| Crystal | System | Functional | Remark | Activation barrier with respect to the separately adsorbed reactants [eV] |
|---|---|---|---|---|
| reaction Al(CH3)3* + CuCl* → Al(CH3)3Cl* + Cu* on Cu(111) | - | r²SCAN+rVV10//rev-vdW-DF2 | the same calculation in rev-vdW-DF2 missed its lab check; the path may rise further; a lower minimum lies just before the saddle; only an estimate, as no saddle converged; the top lies below the separated reactants or products | 0.17 |
| the reaction Me-amd* + CH3OH* → HMe-amd* + CH3O* on Ni(111) | HMe-amd: N,N'-dimethylacetamidine, Me-amd: N,N'-dimethylacetamidinate | rev-vdW-DF2 | this method missed its lab check | 0.20 |